1. MnRhGe [Ima2, No. 46]: DFT-PBE maximum magnetic moment on an individual atom 3.59 Bohr magnetons, magnetization 1.01 T, absolute value of the spin polarization at E_F 51 %, energy change from FM to the most stable non-FM ordering 48 meV per magnetic atom
2. LiSi4C2N3 [C2221, No. 20]: DFT-r2SCAN computed smallest direct gap 2.27 eV
3. KNaSeF6 [P21/m, No. 11]: DFT-r2SCAN cell volume per atom 16.5 Å3/atom
4. HgSe [R-3]: mBJ computed mBJ band gap indirectness (E_dir − E_g) 0.02 eV